DFT results

With optB88-vdW//rev-vdW-DF2, we obtain for the reaction AlH(CH3)* → AlH* + CH3* on Al/Cu-terminated θ-CuAl2(101) (remark: the same calculation in rev-vdW-DF2 missed its lab check) an activation barrier from the adsorbed reactant of 0.77 eV.